DFT results

| Compound | Case | Method | Remark | Result |
|---|---|---|---|---|
| initially unpassivated nickel (100) surface with hydrogen adsorbed to an areal density of 1.0 atoms/nm² | reaction 1/2 H2(g) → H(surface), simulation cell with a 0.96 nm² cross-section parallel to the surface | RPBE//r2SCAN+rVV10 | r2SCAN+rVV10 missed its lab check | average reaction energy from zero to this coverage -0.35 eV |
| hydroxylated β-Ga2O3(010), with 5.8 terminal OH and 5.8 bridging OH per nm², after adsorbing 2.9 HCl per nm² | reaction HCl(g) → HCl(surface, split or whole), 1.37 nm² cell | RPBE//r2SCAN+rVV10 | not checked against measurements | average reaction energy from zero to this coverage -0.65 eV; mean energy of reaction for raising the coverage from 1.5 per nm² to this value -0.56 eV |